reactant complex (RC) for the insertion reaction SiHCl3 + SiH2 → SiH3SiCl3 in the gas phase, singlet by PW6B95-D3(BJ)//ωB97X-D3(BJ) (remark: not checked against measurements) → enthalpy at 298 K relative to the separated reactants -36.5 kJ/mol
reactant complex of the gas-phase abstraction Ni(acac)2 + OH → Ni(CH3C(O)CHC(CH2)O)(acac) + H2O, quartet; acac: acetylacetonate by PBE0-D3(BJ)//ωB97X-D3(BJ) (remark: not checked against measurements; a ground state's spin is unsure) → enthalpy at 298 K relative to the separated reactants -92.4 kJ/mol